DFT results

formula  space group  system  functional  computed band-gap energy [eV]
tetragonal Au₂Bi₂ZrO₄Se₂  I4/mmm  -  HSE06+D3(BJ)  1.0
rhombohedral C₄Cl₃CoO₄Ge  R3  in the C₄Cl₃CoO₄Si lattice  TASK  3.6